Simulation summary

GGA-PBEsol gives a (10-10)-oriented surface of VFeSb (space group P63/mmc, hexagonal) (11.3 Å slab) (remark: doubtful) a D(E) averaged from about 0.2 eV below to about 0.2 eV above E_F of 1.122 states/eV per atom, a degree of spin polarisation around E_F of -15.87 % and a largest atomic spin magnetic moment of 2.398 μ_B. r2SCAN meta-GGA gives neutral Mo_Zr in Zr2Mo3Si4 (space group P21/c, monoclinic) (36-atom simulation cell) a mean outward NN displacement Δr around the defect of -0.067 Å and a largest displacement magnitude among host-lattice atoms of 0.130 Å. r2SCAN+SOC predicts that Sn_Hg in CdHgZnS3 (space group P21, monoclinic) (on 1 of 6 sublattice sites) (remark: doubtful: it includes the strain energy of another functional's geometry) has a substitutional energy of 0.53 eV. TPSSh gives In2AlPSb2 (space group Pm, monoclinic) a median energy of optical transitions of 4.001 eV. r2SCAN meta-GGA gives Mg4Zn2S4TeSe (space group Cm, monoclinic) a m_h* (harmonic average over directions) of 0.697 m0 and an E_mix (ref. Mg2ZnS2Se and Mg2ZnS2Te, both Cmc21) of 4.605 meV/atom. rVV10 predicts that a 2D form of 4H-silver iodide (space group P63mc, hexagonal) (4-layer slab) has a m_h* (harmonic average over directions) of 0.464 m0. optB88-vdW gives a neutral O vacancy (next to 3 Mg and 1 Sn) in Mg3ZnSn2O8 (space group Imm2) (28-atom cell, from the pure elements) (remark: doubtful: it includes the strain energy of another functional's geometry) an E_f of 5.06 eV. r2SCAN+D3(BJ) predicts that AsSeCl (space group P63mc, hexagonal) has a m_h* (harmonic average over directions) of 0.838 m0. HSE06 hybrid DFT predicts that Ga_Al (site 4 of 4) in ScHf2Al9 (space group P4/mmm, tetragonal) (on 1 of 36 sublattice sites) has a substitutional energy of -0.02 eV. MACE-MPA-0 (machine-learned potential) gives a neutral Ni vacancy (6-fold site) in ScNiAl (space group P31m) (27-atom cell, from the pure elements) an E_f of 1.41 eV. HSE06 hybrid DFT gives Mo_Pd (9-fold site) in Pd3Pb2Te2 (space group Pmmn, orthorhombic) (on 1 of 12 sublattice sites) a D(E) averaged from about 0.4 eV below to about 0.4 eV above E_F of 0.304 states/eV per atom. PET-MAD-S 1.6 (machine-learned potential) predicts that Ge_Bi in Sc4C2Bi (space group R-3m, rhombohedral) (on 1 of 4 sublattice sites) has a substitutional energy of 0.01 eV. HSE06 hybrid DFT gives a neutral O vacancy (4-fold site) in MgZn2WO6 (space group R3) (40-atom cell) a theoretical largest E_g near the Fermi energy of 2.094 eV and a theoretical HOMO-LUMO gap of 2.094 eV. rVV10 predicts that a 2D form of titanium ditelluride (space group P63mc, hexagonal) (1-layer slab) has a cleaving energy of 0.44 J m-2. GGA-PBEsol predicts that a thin film exposing the (111) face of Y6Al2C (around 11 Å in thickness, indices relative to the ordered structure's axes, outermost Al exchanged for Sn) has a workfunction of 3.53 eV. r2SCAN meta-GGA predicts that a (10-10)-oriented surface of BaCu2Al (space group R-3m, rhombohedral) (7.4 Å slab) (remark: doubtful) has a D(E) averaged from about 0.2 eV below to about 0.2 eV above E_F of 0.526 states/eV per atom.